Calculated properties

We ran PBEsol on a single Al adatom on Cu(100) (unreacted with the surface) (remark: the same calculation in r2SCAN+rVV10 missed its lab check) and found that its single-atom adsorption strength relative to the gas-phase atom (higher = more strongly bound) is 3.85 eV. We ran r2SCAN+rVV10 on a cluster of 5 W atoms on a WS<sub>2</sub> monolayer (prior to any reaction with the substrate) (remark: this method missed its lab check; rests on an intact structure that is metastable against reacting with the surface) and found that its energy of the heaped or upright form less the flat-lying form is -2.37 eV. When 4L MoSe<sub>2</sub> in the AbA/CaC/AcA/CbC configuration (bottom-up stacking notation, uppercase anions) is calculated with rev-vdW-DF2 with spin-orbit coupling (remark: not checked against measurements), the V_2 − V_1 (mean electrostatic potential at each layer's atoms, layers numbered from the bottom) is 61.5 mV, the V_3 − V_2 (mean electrostatic potential at each layer's atoms, layers numbered from the bottom) is 0.0 mV and the V_4 − V_3 (mean electrostatic potential at each layer's atoms, layers numbered from the bottom) is -61.5 mV. When HCOOH adsorbed on bare Mo(110) (coverage 0.89 per nm², intact) is calculated with r2SCAN+rVV10, the Q<sub>Bader</sub>(adsorbate), net is -1.03 e and the work function shift upon adsorption is -0.42 eV. When an extra Ga atom in hydrogenated amorphous silicon carbide (SiC:H) with 42% H (charge 0, mean over cells) is calculated with r2SCAN (remark: the glass is a bond-switching model), the net spin moment at the start of migration is 1 μB, the distance from Ga to its nearest atom at the start of migration is 1.83 Å and the host strain energy at the start of the migration path is 4.29 eV. When a Ga atom (neighbours O at 1.83, 1.86 and 1.89 Å; H at 1.54 Å; nearest metal Ga at 3.06 Å; 1.54 Å from the defect) at interstitial H (charge -1; as H on metal; nearest metals Ga at 1.5 Å and In at 3.3 Å) in low-density a-InGaZnO<sub>4</sub> (ρ = 4.75 g/cm³) is calculated with r2SCAN ΔSCF (remark: not checked against measurements; a learned potential made the glass; usually not the lowest form at this charge; without the cell's charged background, about 0.2 eV higher per unit of positive charge), the E<sub>B</sub>(Ga 2p) − ⟨E<sub>B</sub>(Ga 2p, defect-free film)⟩ is -0.16 eV. We ran scalar-relativistic r2SCAN on a neutral P atom interacting with a neutral Ti atom in vacuum (lowest-energy spin-unrestricted solution found) and found that its N<sub>α</sub> − N<sub>β</sub> at R = 1.3 Å is 3, its N<sub>α</sub> − N<sub>β</sub> at R = 1.4 Å is 3, its N<sub>α</sub> − N<sub>β</sub> at R = 1.5 Å is 3, its N<sub>α</sub> − N<sub>β</sub> at R = 1.6 Å is 1, its N<sub>α</sub> − N<sub>β</sub> at R = 1.8 Å is 1 and its N<sub>α</sub> − N<sub>β</sub> at R = 2 Å is 1. We ran HSE06 on a native oxygen interstitial in rutile O<sub>2</sub>Sn (charge +1, spin 1/2, about C1 symmetry, nucleus: Sn with 6 O at 2.04 to 2.09 Å, 3.41 Å from the atom with the most spin) (remark: the isotropic part lacks core polarization) and found that its smallest-magnitude principal value of the ¹¹⁹Sn hyperfine tensor is -4.34 MHz, its intermediate-magnitude principal value of the ¹¹⁹Sn hyperfine tensor is -4.52 MHz and its largest-magnitude ¹¹⁹Sn A-tensor principal component is -6.53 MHz.